Calculations on an isolated sheet of In3Ga3Se4Te2 (Cm, monoclinic) (1 ML) with PBE+D3(BJ) yield an ionization energy of 5.51 eV.